formula  space group  method  remark  result
Hf₄C₂TeS  P6̄m2, no. 187  r²SCAN  metallic, and in good metals electrons carry most of the heat  B/G 1.42; longitudinal wave velocity 5.26 km s⁻¹; shear wave velocity 3.17 km s⁻¹; mean sound velocity v_m 3.51 km s⁻¹; Θ_D 413 K; κ_L,min 1.0 W m⁻¹ K⁻¹
Y₃Zn₂Ga₇  Cmmm, no. 65  r²SCAN  -  unscreened Drude ħω_p 4.85 eV; minimum unscreened plasma energy over polarizations 3.49 eV; first (lowest) plasmon energy 13.99 eV; localized surface plasmon resonance quality factor −ε_1/ε_2 at 633 nm 0.03; solar absorptance of an opaque sample 37 %; visible light transmittance of a 10 nm film 18 %
YFe₂B₂  I4/mmm, no. 139  r²SCAN  -  avg. Bader charge (Y) 1.75 e; avg. Bader charge (Fe) 0.14 e; avg. Bader charge (B) -1.01 e
Ba₃Ag₂Si₂  C2/m, no. 12  r²SCAN  -  mean interband ε″ (800–2500 nm) 16
Mg₂Pd₅Al  Pbam, no. 55  r²SCAN  -  minimum Pd–Al interatomic distance 2.54 Å; minimum Mg–Pd interatomic distance 2.67 Å
YAu₆Sn  C2/m, no. 12  r²SCAN  -  volume-specific absorption cross-section σ_abs/V of a small sphere in H₂O (400–700 nm) 17 μm²/μm³; volume-specific absorption cross-section σ_abs/V of a small sphere in H₂O (700–1350 nm) 2.8 μm²/μm³
C₁₈H₂₀N₆O₆  P1̄, no. 2  r2SCAN+rVV10 shifted to the HSE06 gap  -  refractive index at 589 nm in a direction 21° from the a axis 1.63; refractive index for 589 nm light polarised at an angle of 7° to the b-axis 1.85; refractive index at 589 nm at 24° to the c axis 1.98
SrBi₂O₄  I4₁, no. 80  r2SCAN shifted to the HSE06 gap  -  E_onset (direct absorption, α = 1/μm) 3.72 eV; calculated absorption onset energy minus bandgap 0.21 eV; E_onset (direct absorption, α = 10/μm) 3.89 eV; α at 589 nm (direct transitions only) 0.00 per μm; ideal solar cell efficiency η (thickness L = 0.5 μm, direct absorption) 0.7 %
Sr₂AgAuO₄  C2/m, no. 12  r²SCAN  -  calculated bandgap energy 1.71 eV
RbAgRe₂O₈  C2/m, no. 12  r²SCAN  -  electric field gradient (EFG) V_zz at rhenium nuclei -6.93 ×10²¹ V/m²; EFG asymmetry parameter η at the Re site 0.34; magnitude of e²qQ/h at the Re site 325 MHz; highest Re NQR frequency 95.5 MHz
(CH₃NH₃)₂NaRuCl₆  C2/m, no. 12  r2SCAN+rVV10  -  convex hull distance ΔE_hull 44 meV per atom; cohesive energy 3.55 eV per atom; density 2.21 g/cm^3
MgNi₂IrB  P4/mmm, no. 123  r²SCAN  -  avg. Bader charge (Mg) 1.63 e; avg. Bader charge (Ni) -0.14 e; avg. Bader charge (Ir) -1.13 e; avg. Bader charge (B) -0.21 e